Calculated properties

When tetragonal Hf0.5Zr0.5O2:Gd,Nb (P42/nmc, 12.5% Gd and 12.5% Nb relative to all cations) (unstressed, disorder represented by a single Hf12Zr12Gd4Nb4O64 quasirandom cell) is calculated with DFT-PBEsol (remark: not checked against measurements), the shortest edge of the pseudocubic cell is 5.100 Å, the middle edge of the pseudocubic cell is 5.113 Å and the longest edge of the pseudocubic cell is 5.182 Å.
We ran rev-vdW-DF2//r²SCAN+rVV10 on the reaction O-Sn(NMe2)3* → O-SnH(NMe2)2* + MeN=CH2 (β-hydride elimination; following O-H* + Sn(NMe2)4 → O-Sn(NMe2)3* + HNMe2; the grafted Sn is bonded to one O and one OH of the surface) on rutile SnO2(110), hydroxylated with 4.7 terminal OH/nm² and 4.7 bridging OH/nm² (1.29 nm² supercell) (remark: not checked against measurements; other bonds change too; sensitive to the slab's thickness) and found that its reaction energy (to the separated products) is 1.12 eV, its reaction energy (to the adsorbed products, before desorption) is 0.60 eV and its desorption energy of the gaseous product is 0.52 eV.
We ran DFT-r2SCAN on an O atom (bonded to 1 In, 1 Ga and 1 Zn; 2.74 Å from the defect) at interstitial H (charge -1; as a hydroxyl; nearest metals Ga at 2.4 Å, In at 2.6 Å, Ga at 2.7 Å, Zn at 2.8 Å and In at 3.3 Å) in amorphous InGaZnO4 (remark: not checked against measurements; a learned potential made the glass; it may ionize in a larger cell; metals trap two of the electrons, and in HSE06 such forms are almost never as stable as charge +1; without the cell's charged background, about 0.2 eV higher per unit of positive charge; with the core hole its sign may differ) and found that its initial-state O 1s binding-energy shift (relative to its element's mean in the defect-free film) is -0.46 eV and its initial-state O 1s binding-energy shift (relative to the same atom without the defect) is -0.22 eV.
We ran rev-vdW-DF2 on the reaction MoCpN(CO)* → MoCpN* + CO* on Mo(110) (remark: this method puts whole depositions too far uphill) and found that its reaction energy (each species adsorbed separately) is 0.70 eV.
We ran ωB97M-V//ωB97X-D3(BJ) on gaseous AlH2(NEtMe2) (name: (ethyldimethylamine)dihydridoaluminium) and found that its change in the cation's energy on relaxing from the neutral's geometry is -0.98 eV.
When P42/nmc tetragonal Hf0.5Zr0.5O2:(Al,F), Al on 12.5% of cation sites, F on 6.25% of anion sites (unstressed, disorder represented by a single Hf14Zr14Al4O60F4 quasirandom cell) is calculated with DFT-HSE06 (remark: not checked against measurements; the tetragonal cell is distorted, and is tetragonal only on average), the shortest edge of the pseudocubic cell is 5.004 Å, the middle edge of the pseudocubic cell is 5.066 Å and the longest edge of the pseudocubic cell is 5.278 Å.
When gaseous Al(hfac)I2 (10 Pa in 100 Pa of N2, hfac: hexafluoroacetylacetonate) is calculated with unimolecular rate theory on ωB97M-V//PBE0-D3(BJ) (remark: this method missed its lab check on main-group rates), the log10 of an upper bound on the total one-step unimolecular decomposition rate in s⁻¹ (100 °C) is -20.9, the log10 of an upper bound on the total one-step unimolecular decomposition rate in s⁻¹ (200 °C) is -12.9, the log10 of an upper bound on the total one-step unimolecular decomposition rate in s⁻¹ (300 °C) is -7.8, the log10 of an upper bound on the total one-step unimolecular decomposition rate in s⁻¹ (400 °C) is -4.1 and the temperature at which an upper bound on the total one-step unimolecular decomposition rate reaches 0.01 s⁻¹ is 475 °C.
When a Ga atom (with a share of the trapped electrons; neighbours O at 1.86, 1.92 and 1.95 Å; nearest metal Zn at 2.41 Å; 3.28 Å from the defect) at interstitial H (charge -1; as a hydroxyl; nearest metals Zn at 2.3 Å, Zn at 2.3 Å, Ga at 2.5 Å, Ga at 2.8 Å and In at 3.0 Å) in In-Ga-Zn oxide (amorphous, 1:1:2 metal atomic ratio) is calculated with r²SCAN ΔSCF (remark: not checked against measurements; a learned potential made the glass; metals trap two of the electrons, and in HSE06 such forms are almost never as stable as charge +1; without the cell's charged background, about 0.2 eV higher per unit of positive charge), the core-level Ga 2p binding-energy shift (relative to its element's mean in the defect-free film) is -0.51 eV.
We ran LAK on r²SCAN geometries on an O atom (bonded to 3 Zn at 1.87 to 1.93 Å) in amorphous Ga-Zn oxide (Ga:Zn = 1:5) (defect-free, quenched sample 2) (remark: such values missed their lab check; a learned potential made the glass) and found that its quadrupole coupling C_Q of ¹⁷O is 2.80 MHz.
When Bi(C5H7O2)(H2O)6²⁺ (aq) (square antiprismatic, singlet, ligand bound by 2 carbonyl O; ligand, in any protonation state: acetylacetonate) is calculated with B3LYP-D4/C-PCM with no outer waters, the highest harmonic wavenumber is 3836 cm-1.
We ran PBE0-D3(BJ)//ωB97X-D3(BJ) on the gas-phase dissociative ionization e⁻ + SiMeI3 → SiI3 + CH3⁺ + 2 e⁻ (remark: not checked against measurements) and found that its thermochemical threshold energy at 0 K is 13.48 eV.
We ran HISS on oxygen vacancy (V_O) in amorphous indium gallium zinc oxide with In:Ga:Zn = 2:1:2 (structure 2, 161 atoms per cell) (remark: a learned potential made the glass; not checked against measurements) and found that its transition level below conduction band (+2/0, between each charge's most stable site) is 0.17 eV.